First-principles data

SrLaRu2Ge2 (P4mm) / HSE06 / theoretical band gap: 0.00 eV
LiGaSeS (#24) / r2SCAN / theoretical band gap: 3.15 eV